formula; symmetry; case; method; remark; result
wurtzite aluminum arsenide; -; -0.75% uniaxial strain along [1-100]; GGA-PBE; -; lowest optical phonon frequency at Γ (imaginary shown as negative) 70.15 cm-1
Li2GeWO6; R-3, #148; +2.4% biaxial strain in the (10-10) plane; PET-OMat-S (machine-learned potential); -; "E_strain 12.02 meV/atom; average in-plane stress (σxx + σyy)/2 (tensile > 0) 7.875 GPa"
VFeCo2O6; P-1, #2; -; PBE+U; -; net spin moment 0.00 μB/atom
AlGaMn4B4; Cmmm, #65; -; WC; doubtful: it includes the strain energy of another functional's geometry; ΔEf -0.41 eV per atom